Computed values

r2SCAN gives Hg1 S2 Zn1 [Cm, monoclinic] a theoretical minimum direct band gap of 0.901 eV.
HSE06 gives fergusonite YNbO4 [C2/c] a theoretical minimum direct band gap of 5.378 eV. As measured, it has an optical gap of 4.3 eV (luminescence excitation spectrum).
r2SCAN predicts that chalcopyrite LiInS₂ has a theoretical minimum direct band gap of 2.706 eV. In the lab, LiInS2 (Pna21) shows a band gap of 3.57 eV (298 K).
DD-RSH-CAM gives Hf3 O8 Si1 [P4̄3m, cubic] (on the lattice of Hf3GeO8) a theoretical minimum direct band gap of 7.066 eV.
HSE06 gives Ca2 O4 Sn1 [Pbam, orthorhombic] (at 3 GPa) a theoretical minimum direct band gap of 4.733 eV. Experimentally, Ca2 O4 Sn1 (Pbam) at ambient pressure has a band gap of 5.05 eV.
HSE06 gives CaP [P-6m2] a theoretical minimum direct band gap of 1.773 eV.
r²SCAN+D3(BJ) gives Ca2 Cl5 Rb1 [Immm, orthorhombic] (at 4.5 GPa) a theoretical minimum direct band gap of 5.069 eV.
PBEsol+U gives LiAuMoO4 [I-4] a theoretical minimum direct band gap of 2.051 eV.
HSE06 gives tetragonal BaO₂ (+1.2% shear strain between [001] and [110]) a theoretical minimum direct band gap of 3.850 eV.
HSE06 gives In2 Mg1 Se4 [I4̄, tetragonal] a theoretical minimum direct band gap of 2.345 eV.
HSE06 gives Cu1 In1 Si1 Te4 [I4̄, tetragonal] a theoretical minimum direct band gap of 1.933 eV and a hole effective mass (harmonic mean over directions) of 0.297 m₀.
HSE06 gives Br1 Ca1 N1 Sr1 [P6₃mc, hexagonal] (on the lattice of SrCaNI) a theoretical minimum direct band gap of 2.857 eV.
DD-PBE0 gives In3Ga2PAs4 [Imm2] a theoretical minimum direct band gap of 0.354 eV.
GLLB-SC predicts that Ba2 O6 Ti1 Zr1 [Fm3̄m, cubic] (+1.5% uniaxial strain along [111]) has a theoretical minimum direct band gap of 4.604 eV.
HSE06 gives Al1 Ga2 In1 P4 [Pmm2, orthorhombic] a theoretical minimum direct band gap of 2.272 eV.
SCAN0 gives C1 N4 Si2 [Aea2, orthorhombic] a theoretical minimum direct band gap of 6.919 eV.
HSE06 predicts that Ag1 Ga1 O8 Se2 [C2/m, monoclinic] has a theoretical minimum direct band gap of 3.341 eV.
HSE06 gives In1 Na1 Te2 [P3̄m1, trigonal] a theoretical minimum direct band gap of 1.468 eV.
LAK predicts that Sc2GaN3 [Immm] (-1.2% biaxial strain in the (001) plane) has a theoretical minimum direct band gap of 2.186 eV.
r²SCANh gives RbCdLaF6 [P312] a theoretical minimum direct band gap of 6.793 eV.
HSE06 predicts that Ga2 In1 N3 [P3m1, trigonal] (-1.2% biaxial strain in the (0001) plane) has a theoretical minimum direct band gap of 1.575 eV.
HISS gives Cu3 Ga2 O6 Sc1 [P3̄m1, trigonal] a theoretical minimum direct band gap of 4.315 eV.
HSE06+D3 predicts that Li2HfCl6 [R-3] has a theoretical minimum direct band gap of 5.696 eV.
CAM-B3LYP predicts that K2PdS2 [Immm] has a theoretical minimum direct band gap of 5.766 eV.
ωB97X predicts that half-Heusler TiPtGe [F-43m] has a theoretical minimum direct band gap of 6.800 eV.
DD-RSH-CAM gives LiHgBiF6 [P3] a theoretical minimum direct band gap of 7.614 eV.
vdW-DF3-opt2 predicts that CdInAlSe3Te [P1] (+3.6% uniaxial strain along [100]) has a theoretical minimum direct band gap of 1.070 eV.
HISS+SOC gives Na2AgBr3 [Immm] (on the lattice of Na2AgCl3) a theoretical minimum direct band gap of 5.114 eV.
PBEsol0 predicts that Ga1 In1 O4 Zn1 [R3m, rhombohedral] has a theoretical minimum direct band gap of 3.623 eV. As measured, Ga1 In1 O4 Zn1 (R-3m) has a band gap of 3.5 eV (single crystal).
HSE06 predicts that HgBe2S2Se [R3m] has a theoretical minimum direct band gap of 1.231 eV.
evGW0@PBEsol predicts that SrScF5 [P-1] (on the lattice of SrAuF5) has a theoretical minimum direct band gap of 9.201 eV.
LDA+SOC gives Li2 Na1 P1 [R3m, rhombohedral] a theoretical minimum direct band gap of 0.478 eV.